Simulation summary

PET-MAD-S 1.6 (machine-learned potential) run on Ga1 Mg1 Sr1 Zn2 (I4mm) (remark: doubtful: the cell is unstable against strain in DFT) finished: C11 = 86.65 GPa, C12 = 8.63 GPa, C13 = 35.37 GPa, C33 = 62.12 GPa, C44 = -37.54 GPa
r2SCAN run on Fe2 In1 Re1 (Fm-3m) (remark: doubtful) finished: C11 = 112.2 GPa, C12 = 187.3 GPa, C44 = 9.21 GPa
PET-OMat-S (machine-learned potential) run on La1 Sn2 Y1 (P4/mmm) finished: C11 = 41.62 GPa, C12 = 91.54 GPa, C13 = 36.62 GPa, C33 = 92.14 GPa, C44 = 11.59 GPa
PET-OMAD-S (machine-learned potential) run on Hf2 In1 Mg1 (Fm-3m) finished: C11 = 87.76 GPa, C12 = 95.16 GPa, C44 = 79.29 GPa
PET-OMAD-S (machine-learned potential) run on As4 Ca2 Si1 Sn1 (I-4) finished: C11 = 105.7 GPa, C12 = 45.37 GPa, C13 = 31.43 GPa, C33 = 27.17 GPa, C44 = 11.74 GPa
CHGNet 0.3.0 (machine-learned potential) run on SrFeF6 (R-3) finished: C11 = 24.43 GPa, C12 = 16.22 GPa, C13 = 15.16 GPa, C33 = 35.93 GPa, C44 = 12.94 GPa
PET-MAD-S 1.6 (machine-learned potential) run on CsAg5Bi2 (P3m1) finished: C11 = 33.74 GPa, C12 = 54.45 GPa, C13 = 10.61 GPa, C33 = 42.82 GPa, C44 = -0.99 GPa
PBEsol run on CaCdZn2Te4 (R3m) (remark: doubtful: the cell is unstable against strain in DFT) finished: C11 = 52.98 GPa, C12 = 31.97 GPa, C13 = 26.44 GPa, C33 = 76.81 GPa, C44 = -22.18 GPa